Compound & Space group & Theory & Formation energy [eV/atom] \\
\hline
Al$_{2}$Ca$_{2}$Ge$_{2}$Sr & Immm & r2SCAN meta-GGA & -0.61 \\